First-principles data

r2SCAN run on Hf3Ru2Cu in P4/mmm finished: bare plasma frequency ω_pl = 4.07 eV, RMS Fermi velocity = 4.72 ×10⁵ m/s, resistivity–mean free path product (ρλ) = 15.3 ×10⁻¹⁶ Ω m², lowest Drude plasma frequency = 3.47 eV, Drude plasma energy (maximum over directions) = 4.35 eV, best-axis ρλ = 13.7 ×10⁻¹⁶ Ω m²
r2SCAN run on Ti₄RhN₂ in Cmcm, no. 63 finished: ε_2^inter(0.5 eV) = 60, ε_2^inter(0.75 eV) = 47, ε_2^inter(1 eV) = 34, ε_2^inter(1.25 eV) = 39, ε_2^inter(1.5 eV) = 32, ε_2^inter(2 eV) = 19
r2SCAN run on Mg₄RhPt₃ in I4/mmm, no. 139 finished: modulus of rigidity (G) = 57.3 GPa, Young's modulus of elasticity = 150 GPa, Poisson ratio = 0.31, calculated density = 10.8 g/cm^3, B = 134 GPa, A^U = 1.9
r2SCAN shifted to the HSE06 gap run on CsGaF₄ in P4/mmm, no. 123 finished: direct absorption onset at α = 1 μm⁻¹ = 8.26 eV, computed E_onset − E_g = 0.42 eV, direct absorption onset at α = 10 μm⁻¹ = 8.89 eV, direct optical absorption coefficient α at λ = 589 nm = 0.00 per μm, photovoltaic efficiency limit of a 0.5 μm film from direct optical transitions = 0.0 %
r2SCAN run on gallium orthotantalate (GaTaO₄) in Pbcn, no. 60 finished: b-axis electron effective mass = 0.63 m₀, electron mass parallel to the a-axis = 0.99 m₀, m_e*[001] = 1.2 m₀
r2SCAN run on Y₂CmN₃ in P-3m1, no. 164 finished: mean Y Bader volume = 13.1 Å³, Bader basin volume averaged over Cm sites = 17.4 Å³, mean N Bader volume = 15.7 Å³
r2SCAN run on Ca4N2Se in Cmcm finished: bulk elastic modulus = 68 GPa
r2SCAN+rVV10 run on BaPb₂S₃ in Immm, no. 71 finished: conduction-band effective mass = 0.33 m₀
r2SCAN run on Ni7Ir3 in C2/m, 193Ir Mössbauer spectrum finished: average isomer shift relative to Ir metal = 0.66 mm/s
r2SCAN run on Sc₃Zn₂Si₃ in Cmcm, no. 63 finished: Bader partial charge averaged over Sc sites = 1.45 e, Bader partial charge averaged over Zn sites = -0.37 e, Bader partial charge averaged over Si sites = -1.21 e
r2SCAN run on YbRh(CO₃)₂ in P-1, no. 2 finished: site-projected magnetic moment of Yb = -0.50 μ_B, site-projected magnetic moment of Rh = 1.13 μ_B
r2SCAN+rVV10 shifted to the HSE06 gap run on C₈H₂₀F₄O₄Te in P2₁, no. 4 finished: direct absorption onset at α = 1 μm⁻¹ = 5.88 eV, computed E_onset − E_g = 0.01 eV, direct absorption onset at α = 10 μm⁻¹ = 5.94 eV, direct optical absorption coefficient α at λ = 589 nm = 0.00 per μm, photovoltaic efficiency limit of a 0.5 μm film from direct optical transitions = 0.0 %
r2SCAN run on NaLi₂BO₃ in P2₁/c, no. 14 finished: heat of formation = -2.34 eV per atom
r2SCAN run on FeCuGe₄ in I4/mcm, no. 140 finished: principal EFG component V_zz at the Fe site = 2.10 ×10²¹ V/m², η of the EFG at Fe = 0.00, principal EFG component V_zz at the Cu site = -4.33 ×10²¹ V/m², η of the EFG at Cu = 0.00, magnitude of the Cu quadrupole coupling constant = 23.0 MHz, highest Cu NQR frequency = 11.5 MHz
r2SCAN run on BaAg₂ZnF₆ in P2₁/c, no. 14 finished: distance between the nearest zinc and fluorine atoms = 1.97 Å, distance between the nearest silver and fluorine atoms = 2.35 Å, distance between the nearest barium and fluorine atoms = 2.52 Å
r2SCAN+rVV10 run on KCaNpCl₆ in P-31c, no. 163 finished: computed smallest direct band-gap energy E_g,dir = 1.93 eV, computed band gap with SOC = 1.83 eV
r2SCAN run on Rh₂PdGa₂ in P4/mbm, no. 127 finished: number of electrons in occupied 4p states per Ga atom = 2.0, occupied Ga 4p band centre relative to E_F = -4.00 eV
r2SCAN run on Gd₃Ag₂Al₇ in R-3m, no. 166 finished: number of electrons in occupied 3p states per Al atom = 2.3, occupied Al 3p band centre relative to E_F = -3.23 eV
r2SCAN run on AgTiMoO₆ in P1, no. 1 finished: mean Ag Bader volume = 15.3 Å³, mean Ti Bader volume = 7.0 Å³, mean Mo Bader volume = 8.7 Å³, mean O Bader volume = 12.9 Å³
r2SCAN+rVV10 run on C6H7Cl2N in P-1 finished: bulk elastic modulus = 17 GPa
r2SCAN run on LaYS2 in R-3m finished: R(450 nm) = 30 %, R(550 nm) = 45 %, R(633 nm) = 69 %, R(650 nm) = 73 %
r2SCAN run on Li₄SrP₂ in R-3m, no. 166 finished: electron eff. mass (ab plane) = 0.56 m₀, m_e*[001] = 0.34 m₀
r2SCAN run on Y₂CoIr₃ in R-3m, no. 166 finished: bulk elastic modulus = 182 GPa
r2SCAN run on Sr₃Al₂N₄ in C2/c, no. 15 finished: modulus of rigidity (G) = 57.4 GPa, Young's modulus of elasticity = 145 GPa, Poisson ratio = 0.26, calculated density = 4.52 g/cm^3, B = 101 GPa, A^U = 0.61; vs experiment: Sr3Al2N4 (orthorhombic): density 4.38 g/cm³ (single crystal, calculated from lattice parameters)
r2SCAN run on Ba₂NiPt₆P in R-3m, no. 166 finished: Bader partial charge averaged over Ba sites = 1.38 e, Bader partial charge averaged over Ni sites = 0.26 e, Bader partial charge averaged over Pt sites = -0.52 e, Bader partial charge averaged over P sites = 0.10 e
r2SCAN run on LaNiIr₂Al₄ in R-3m, no. 166 (remark: metallic, and in good metals electrons carry most of the heat) finished: bulk/shear modulus ratio = 1.86, P-wave velocity V_P = 4.95 km s⁻¹, transverse sound velocity = 2.77 km s⁻¹, average elastic wave velocity v_m = 3.08 km s⁻¹, Debye characteristic temperature = 357 K, minimum lattice thermal conductivity = 0.88 W/m-K
r2SCAN run on BaPdHfSe3 in Cmcm finished: mean Ba Bader volume = 25.8 Å³, mean Pd Bader volume = 19.4 Å³, mean Hf Bader volume = 13.8 Å³, mean Se Bader volume = 28.4 Å³
r2SCAN run on GdAg₆O₈Cl in Fm-3m, no. 225 finished: λ_dip (reflectance) = 630 nm, reflectance at the dip minimum = 16 %
r2SCAN+rVV10 run on 1T-VSeS in P3m1, no. 156 finished: ε_2^inter(0.5 eV) = 20, ε_2^inter(0.75 eV) = 20, ε_2^inter(1 eV) = 23, ε_2^inter(1.25 eV) = 21, ε_2^inter(1.5 eV) = 12, ε_2^inter(2 eV) = 16
r2SCAN+rVV10 run on BaCaCdP₂ in Cmc2₁, no. 36 finished: distance between the nearest cadmium and phosphorus atoms = 2.60 Å, distance between the nearest calcium and phosphorus atoms = 2.88 Å, distance between the nearest barium and phosphorus atoms = 3.21 Å
r2SCAN run on Mg₂Rh₄In₂B in I4/mmm, no. 139 finished: ρλ along the worst axis = 19.3 ×10⁻¹⁶ Ω m²
r2SCAN run on Cs2K2B10O17 in C2/c finished: modulus of rigidity (G) = 19.8 GPa, Young's modulus of elasticity = 49.8 GPa, Poisson ratio = 0.26, calculated density = 2.89 g/cm^3, B = 27.0 GPa, A^U = 7.5